Calculated properties

O vacancy with 2 added H atoms near the amorphous La2O3/amorphous SiO2 interface (1.8 Å deep in a-La2O3, measured from interface 1) was studied in r²SCAN (remark: one site in one model; a metastable level in HSE06; includes a wider rearrangement of the stack; the same calculation in HSE06 missed its lab check), where its transition level above valence band of amorphous La2O3 (+2/+1) equals 3.25 eV and its transition level above valence band of amorphous La2O3 (+1/0) equals 1.96 eV.